Q: What does r2SCAN molecular dynamics give for the recoil ejection of W from the surface of initially adsorbate-free W(110) slab with O added at an areal density of 7.1 nm⁻² (single MD trajectory, 14.09 eV outward normal recoil of W (10 W-W, 2 W-O surface bonds, depth 1.15 Å below the top atom), cell area 0.85 nm², 0 K)?
A: The greatest force pulling the W back is 5.44 eV/Å, the rise of the W at the greatest force is 0.47 Å, the angle of its flight from the normal (as the W comes clear) is 30 degrees, the kinetic energy of its lateral motion (as the W comes clear) is 0.24 eV, the kinetic energy of the slab (as the W comes clear) is 1.31 eV and the largest displacement in the slab (as the W comes clear) is 0.57 Å.